With LAK on r2SCAN geometries, we obtain for an O atom (bonded to 2 Ga and 1 Zn; 3.29 Å from the defect) at interstitial H (charge -1; as a hydroxyl; nearest metals Ga at 2.4 Å, Ga at 2.5 Å, Zn at 2.5 Å, Ga at 2.8 Å and In at 2.8 Å) in a-InGaZnO4 (cooling rate 3 K/ps) (remark: such values missed their lab check; a learned potential made the glass; the structure isn't a minimum in HSE06; metals trap two of the electrons, and in HSE06 such forms are almost never as stable as charge +1; includes a lasting rearrangement of the glass) a ¹⁷O C_Q of 5.63 MHz.